Compound & Symmetry & Case & Method & Remark & Result \\
\hline
Hf$_{2}$OsAl$_{3}$ & P6$_{3}$/mmc, no. 194 & - & HSE06 & - & calculated energy gap 0.00 eV \\
Ca$_{2}$CuF$_{8}$ & C2/m, no. 12 & (010) plane strained biaxially by +3%, remaining dimensions unchanged & r²SCAN & doubtful & d$_{min}$(Ca–first shell) 2.265 Å \\